Computed values

Compound; Symmetry; System; Method; Remark; Result
EuNiSi2; Cmcm; Ca substituting for Eu, 1 in 8; PBEsol; not the ground state; "lattice constant a 4.076 Å; lattice constant b 16.34 Å; lattice constant c 3.983 Å; mean distance from the doped site to its 15 nearest neighbours 3.119 Å; change in volume per atom -0.164 %"
K4Ag2SbBi; Amm2; neutral K vacancy (site 2 of 2), 32-atom cell, from the pure elements; r2SCAN+rVV10; -; formation energy 1.95 eV
ordered In0.875Ga0.125Se0.75S0.25; P1; -; HSE06+D3(BJ); -; "calculated widest gap near the Fermi level 1.296 eV; calculated gap between filled and empty levels 1.296 eV"
(100)-oriented Sn2Nb surface; I4/mmm; 7.3 Å slab; HSE06; doubtful: it includes the strain energy of another functional's geometry; surface energy 1.48 J/m2